Simulation summary

Q: What does r2SCAN+rVV10 give for tetragonal SnF4 (001)/tetragonal SmSF (001)?
A: The W_sep is 0.716 J/m2, the minimum distance across the interface d_min is 2.41 Å and the interface dipole potential step ΔV is -0.185 eV.

Q: What does r2SCAN with HSE06 band edges give for WGe2 deposited on InGaAs2 (001) (remark: this method failed a lab check: a barrier's change between two contacts on one III–V crystal; this method failed a lab check: a barrier's change between two nitrides or other such compounds on Si or Ge)?
A: The E_c − E_F at the interface is 0.0266 eV and the E_F − E_v at the interface is 0.492 eV.

Task: estimate the r2SCAN+rVV10 result for PtSeS on Mo0.5W0.5S2.
Answer: interfacial binding energy (E_b) 16.0 meV/Å^2, interfacial distance 3.37 Å and potential step due to the interface dipole 0.0396 eV

Task: estimate the r2SCAN+rVV10 result for cubic Ta (110)/tetragonal PbTiO3 (100) (remark: this method failed a lab check: work of separation).
Answer: W_sep 2.57 J/m2